Simulation summary

HfTiNbN3 (space group I4mm) by HSE06 hybrid DFT (remark: without LO-TO splitting) => highest phonon wavenumber at q = 0 (without LO–TO splitting) 687 cm⁻¹
TaMo<sub>2</sub>N<sub>3</sub> (space group R32) by RPA@r²SCAN => energy of mixing ΔE<sub>mix</sub> (reference states: MoN and TaN, both in space group P-6m2) -0.079 meV atom⁻¹
strontium telluride (SrTe) (space group P6<sub>3</sub>/mmc), -2.4% uniaxial strain along [11-20] by PET-MAD-S 1.6 (machine-learned potential) => atomic volume 37.5 A^3/atom
SrRhGa (space group P4/nmm), -0.75% biaxial strain in the (001) plane by GGA-PBEsol (remark: without LO-TO splitting) => highest phonon wavenumber at q = 0 (without LO–TO splitting) 239 cm⁻¹